{"compound": "Pt2Si3", "space_group": "P6_3/mmc, #194", "system": "Pb on the Pt site (Pb_{Pt}), 1 out of 12", "method": "DFT (PBEsol)", "density of states N(E) averaged over approximately E_F ± 0.4 eV [states/eV per atom]": 0.303}
{"compound": "RhPd3Te6", "space_group": "R3, #146", "system": "Se on the Te site (Se_{Te}) (site 2 of 2), 1 out of 18", "method": "DFT (r2SCAN)", "remark": "doubtful: it relaxed to a cell whose proportions differ from the given one's by over 8%", "density of states N(E) averaged over approximately E_F ± 0.4 eV [states/eV per atom]": 0.541}